Calculated properties

According to r2SCANh, K2LiLuP2 [Ibam] has a net magnetic moment of 0.0 μB per atom.
According to r²SCAN, Cs$_2$SrPbSn$_3$ [P2$_1$/m] has a net magnetic moment of 0.0 μB per atom.
According to r2SCAN+rVV10, BaBe(OH)$_4$ [I4cm] has a net magnetic moment of 0.0 μB per atom.
At the r2SCAN+rVV10 level, Cs3PdCl [R3c] shows a net magnetic moment of 0.0 μB per atom.